Simulation summary

formula & symmetry & system & theory & remark & result \\
\hline
antipolar orthorhombic (Pbca) ZrO$_2$ with Al on 6.25% of the cation sites and compensating vacancies on 1.56% of the O sites, the dopants filling adjacent cation planes in turn normal to the polar phase's c axis & - & stress-free, Zr30Al2O63 cell & DFT (LDA) & not checked against measurements & smallest pseudocubic lattice constant 4.973 Å; intermediate pseudo-cubic cell parameter 5.015 Å; longest edge of the pseudocubic cell 5.179 Å \\
amorphous mixed oxide of indium, gallium and zinc in the atomic proportions 10:1:1 & - & O atom (bonded to 3 In at 2.03 to 2.12 Å), defect-free, quenched sample 5 & LAK on r2SCAN geometries & such values missed their lab check; a learned potential made the glass & NQCC C_Q for ¹⁷O 4.15 MHz \\
gaseous BCl(OiPr) & - & name: chloro(isopropoxo)boron & binary-encounter-Bethe (BEB) theory on G0W0 levels//ωB97X-D3(BJ) & not checked against measurements & total electron impact ionisation cross-section at 10 eV 0.171 Å²; total electron impact ionisation cross-section at 12 eV 0.407 Å²; total electron impact ionisation cross-section at 15 eV 1.69 Å²; total electron impact ionisation cross-section at 20 eV 5.03 Å²; total electron impact ionisation cross-section at 30 eV 10.0 Å²; total electron impact ionisation cross-section at 50 eV 14.2 Å² \\
acetylacetonate loss Ir(acac)(CO)$_2$* → Ir(CO)$_2$* + acac* over Ir(211) carrying a preadsorbed Si layer of 2.2 per nm² & - & 1.82 nm² cell, acac: acetylacetonate & harmonic transition-state theory on RPBE//rev-vdW-DF2 & the saddle has no imaginary mode on a rigid slab; may be too fast, as any rise to the separated fragments isn't counted & log10 k$_f$(200 °C) in s⁻¹ 9.1; log10 k$_f$(300 °C) in s⁻¹ 10.1; log10 k$_f$(400 °C) in s⁻¹ 10.7; log10 of the reaction probability per gas-surface collision at 300 °C -1.8 \\
trivalent Si center back-bonded to two Si atoms and one O atom near the Si(001)/HfSiO$_4$ interface & - & 0.7 Å into the Si from interface 1, the upper (001) face of Si against HfSiO4, total charge 0, reaction: Si-H → H in one of that atom's back bonds & RPBE + transition-state theory with a kT/h prefactor & one path at one site in one model; the same calculation in HSE06 missed its lab check & log10 of the zero-point-energy-corrected forward reaction frequency in Hz (s⁻¹) at 125 °C -10.1; log10 of the zero-point-energy-corrected forward reaction frequency in Hz (s⁻¹) at 400 °C -0.5 \\
3C-SiC & F-43m & Pt at the Si position, in its lowest form at each charge & DFT-HSE06 & the spin is unsure; not checked against measurements & charge-state transition level (+/0) referenced to the VBM 1.22 eV; pressure coefficient of the energy separation from the VBM up to the (+1/0) level 4 meV/GPa; pressure coefficient of the (+1/0) transition level relative to the conduction band, as depth below the CBM -7 meV/GPa \\
GaN(0001) with NH$_2$ on three of every four top Ga atoms and NH$_3$ on the fourth, with adsorbed GeH$_4$ & - & coverage 0.95 per nm², intact & r2SCAN+rVV10 & the slab has an unscreened polarization field & surface deformation energy 0.00 eV; ΔE$_{def}$ of the adsorbate 0.00 eV; ΔE$_{int}$ of the deformed adsorbate and slab -0.22 eV; nonlocal correlation contribution to the adsorption energy (dispersion) -0.14 eV; ΔZPE of adsorption 0.03 eV; ω$_{max}$ of the adsorbate (harmonic) 2167 cm^-1 \\
cubic Cu & Fm-3m & (100) cleavage through a layer of substitutional Cr on Cu sites, 3.92 Cr per nm² or 1 per 4 primitive cells of the plane, neutral cell, cut between atomic planes 1.79 Å apart & PBEsol on rescaled r2SCAN geometries & not checked against measurements & relaxed work of separation W$_{sep}$ (both surfaces combined) 3.71 J m-2 \\
β-Si3N4 & P63/m & O on N's site next to a vacancy of N, on the N site with 3 Si neighbours at a mean 1.73 Å and the N site with 3 Si neighbours at a mean 1.74 Å, net spin 0 μB at charge 0 and 1 μB at charge -1, in a metastable form at charge 0 & DFT-HSE06 & such values missed their lab check & PL FWHM (0 K, electron capture, initial charge 0) 0.56 eV; emission linewidth at 0 K for hole capture by the -1 charge state 0.50 eV \\
indium zinc oxide (amorphous, 1 In per 2 Zn) & - & Zn atom (bonded to 5 O at 1.99 to 2.43 Å), defect-free, quenched sample 7 & LAK on r2SCAN geometries & such values missed their lab check; a learned potential made the glass & QCC C_Q for Zn-67 19.4 MHz \\
Si & Fd-3m & Ru on Si's site at the 90° Shockley partial, Burgers vector 1/6⟨112⟩, line along ⟨110⟩, glide plane (111), core structure: glide set, with the single-period reconstruction, one defect per 15.4 Å of line & DFT-r2SCAN & - & shortest interatomic distance from Ru in the bulk crystal (charge state 0) 2.31 Å; Lowdin charge of Ru, bulk defect in charge state 0 0.07 e; relaxation volume in the bulk, charge state 0 -2.9 Å³ \\
zinc-blende GaAs & - & B-Cu pair (B$_\text{Ga}$–Cu$_\text{Ga}$), charge -2, Cs symmetry & PBEsol at r2SCAN's lattice & - & ⟨d(B–As)⟩ (defect B, 4 neighbors, 64-site cell, 1 k-point) 2.167 Å \\
amorphous SiO$_2$ with 4.1 OH/nm² & - & band of the Si-O stretch of OH bonded to Si (mixed with the bend of OH bonded to Si; motion of the slab's own bonds; the higher in wavenumber of 2 such; one mode per cell) at the reacting site before the step O-H* + O-Hf(NEtMe)3* → (O)2Hf(NEtMe)2* + HNEtMe (earlier: Hf(NEtMe)4 binds at O-H and loses NEtMe as HNEtMe), 1.5 nm² cell & rev-vdW-DF2 & such values missed their lab check in r2SCAN+rVV10; one small patch, and a learned potential made the glass & harmonic frequency ω 935 cm^-1 \\
amorphous In-Zn oxide (In:Zn = 5:1) & - & Zn atom (bonded to 4 O; 3.56 Å from the defect) at interstitial H (charge -1; as H on metal; nearest metals In at 1.9 Å, In at 1.9 Å, In at 2.3 Å, In at 3.0 Å and Zn at 3.6 Å) & DFT-r2SCAN & such values missed their lab check; a learned potential made the glass; usually not the lowest form at this charge & QCC C_Q for Zn-67 24.1 MHz; EFG asymmetry parameter η 0.80 \\
indium gallium oxide (amorphous, 1 In per 5 Ga) & - & In atom (bonded to 6 O; 2.36 Å from the defect) at an O vacancy (charge +2; the missing O was bonded to 1 In and 2 Ga; nearest metals Ga at 2.1 Å, Ga at 2.3 Å, In at 2.4 Å, Ga at 3.1 Å and Ga at 3.2 Å) & LAK on r2SCAN geometries & such values missed their lab check, which had only other elements; a learned potential made the glass; includes a lasting rearrangement of the glass & ¹¹⁵In nuclear quadrupole coupling constant (C_Q) 284 MHz \\
Ga-site-doped GaP (F-43m) with 3.9×10²⁰ Sn atoms per cm³ (1.56% of that sublattice) & - & periodic array of neutral dopants, at the undoped r2SCAN lattice, site symmetry -43m & DFT-r2SCAN & not checked against measurements & mean Sn nearest-neighbour bond length 2.506 Å; distance of Sn from the ideal lattice position 0.00 Å; average first-shell distance around the replaced atom in the undoped lattice 2.361 Å \\
reaction Rh(MeCp)(chd)* → Rh(MeCp)* + chd* on Rh(100) & - & chd: 1,3-cyclohexadiene & harmonic transition-state theory on r2SCAN+rVV10//rev-vdW-DF2 & the same calculation in rev-vdW-DF2 missed its lab check on barriers; the path may rise further; only an estimate, as no saddle converged & log10 of the reaction probability per gas-surface collision at 300 °C 0.0 \\
tetragonal ordered Ga$_{0.5}$Al$_{0.5}$Sb & P-4m2 & Bi at the Al position, an ordered alloy, with the pure elements as reservoirs & r2SCAN+rVV10 with HSE06 band edges & not checked against measurements & formation energy for E$_F$ in the middle of the band gap 1.84 eV; most stable charge state with the Fermi level at midgap 1 e \\
amorphous Ta2O5 with 4.7 OH per nm² & - & reaction O-H* + AlCl3 → O-AlCl2* + HCl (first ligand exchange), 1.27 nm² cell & ωB97M-V//r2SCAN+rVV10 & not checked against measurements; one patch of a glass that a learned potential made & energy change on going from the separated reactants to the separated products -1.77 eV; energy change from the separated reactants to the separated products, at the energetically preferred site found -2.06 eV; reaction energy from separated reactants to adsorbed products, before desorption -2.20 eV; product desorption energy 0.44 eV \\
amorphous Ga2O3 & - & O atom (bonded to 3 Ga; 2.66 Å from the defect) at an O vacancy holding one H (charge -1; as H on metal; the missing O was bonded to 3 Ga; nearest metals Ga at 1.7 Å, Ga at 1.9 Å, Ga at 2.1 Å, Ga at 3.1 Å and Ga at 3.3 Å) & LAK on r2SCAN geometries & such values missed their lab check; a learned potential made the glass; metals trap two of the electrons; includes a lasting rearrangement of the glass & NQCC C_Q for ¹⁷O 6.17 MHz \\
reaction [Ag(C$_2$H$_3$O$_2$)(H$_2$O)$_2$](aq) ⇌ [Ag(C$_2$H$_3$O$_2$)(OH)]⁻(aq) + H$_2$O + H⁺(aq) & - & ligand, in any protonation state: acetate & PBE0-D3(BJ)/SMD//B3LYP-D4 with 12 explicit outer waters & the same calculation in ωB97M-V/SMD missed its lab check; the method's mean absolute error on like measurements is 2.2 log units & dissociation constant (pKa, 25 °C) 10.5 \\
indium zinc oxide (amorphous, 2 In per 1 Zn) & - & Zn atom (neighbours O at 1.93, 1.99 and 2.04 Å; H at 1.62 Å; nearest metal Zn at 2.81 Å; 1.62 Å from the defect) at an O vacancy holding one H (charge +1; as H on metal; the missing O was bonded to 2 In and 2 Zn; nearest metals Zn at 1.8 Å, Zn at 2.0 Å, In at 2.1 Å, In at 3.0 Å and In at 3.7 Å) & HSE06 ΔSCF on r2SCAN geometries & not checked against measurements; a learned potential made the glass; includes a lasting rearrangement of the glass; without the cell's charged background, about 0.2 eV higher per unit of positive charge & Zn 2p core-level binding energy shift relative to the Zn average in the defect-free film 0.49 eV \\
fluorinated wurtzite ZnO(10-10), with 11.9 F per nm² & - & O atom (in C5HF6O2; bonded to C, and to Zn of the surface) of reacted hexafluoroacetylacetone (enol) (split into C5HF6O2 (on Zn) and H (on O)), coverage 0.75 per nm² & r2SCAN ΔSCF on r2SCAN+rVV10 geometries & not checked against measurements; the surface is metastable, as it has a lower form; other products may be lower & core-level O 1s binding-energy shift relative to O bonded to C in gaseous Hhfac -0.63 eV; initial-state part of the O 1s shift (relative to O bonded to C in gaseous Hhfac) 0.71 eV; final-state (screening) contribution to the O 1s core-level binding-energy shift relative to O bonded to C in gaseous Hhfac -1.34 eV \\
hexagonal Re & P6$_3$/mmc & Mg substituting for Re at the I2 intrinsic stacking fault on (0001) & DFT-r2SCAN & - & Bader charge on Mg at the site closest to the fault plane 1.60 e; nearest-neighbour distance of Mg at the site closest to the fault plane 2.793 Å; QTAIM charge of Mg at a site remote from the fault 1.59 e; distance between Mg and its closest neighboring atom, far from the fault 2.774 Å; relaxation volume far from the fault 1.5 Å³ \\